AlScN2 (space group C2/m) / hybrid DFT (HSE06) / calculated band-gap energy 1.90 eV
zincblende HgTe, biaxially strained by +2.4% in the (001) plane / rVV10 / E_strain 3.337 meV/atom / mean in-plane normal stress in the tension-positive convention 0.600 GPa
cubic MgRhPdGa (space group F-43m) / HSE12s / density of states N(E) averaged over approximately EF ± 0.2 eV 0.317 states/eV per atom / average Fermi velocity 6.547 10⁵ m/s
monoclinic ZnPt5 (space group C2/m) / DFT (PBEsol) / atomic volume 14.7 Å3/atom
cubic BaSrAuBi (space group F-43m) / PET-MAD-S 1.6 (machine-learned potential) / softest optical mode frequency at q = 0 (negative if unstable) 40.13 cm⁻¹
hexagonal ZnS, +2% biaxial strain in (10-10), no Poisson relaxation / Stillinger-Weber (force field) / E_strain 7.593 meV/atom / mean in-plane normal stress in the tension-positive convention 2.928 GPa
Sn3GeS8 (space group C2) / WC (remark: doubtful: it includes the strain energy of another functional's geometry) / GeS2–SnS2 mixing energy (I-42d endmembers as reference) -0.765 meV/atom
orthorhombic Ti3Ge2Si4 (space group C222) / DFT (PBEsol) / calculated band-gap energy 0.00 eV
Nb4B2SnO (space group P-6m2) / DFT (PBEsol) / B0 189 GPa
tetragonal LaRhAsF (space group P4/nmm) / DFT (PBEsol) (remark: without LO-TO splitting) / highest-frequency Γ mode without LO–TO splitting 266 cm⁻¹
rhombohedral PbSi3Ge4 (space group R3m), biaxially strained by -0.75% in the (0001) plane / LAK / density of states N(E) averaged over approximately EF ± 0.2 eV 0.116 states/eV per atom
tetragonal Al4NSb3 (space group I-42m), +4.5% uniaxial strain parallel to [110] / r2SCAN+SOC / E_strain 14.15 meV/atom / uniaxial tensile stress (negative in compression) 4.239 GPa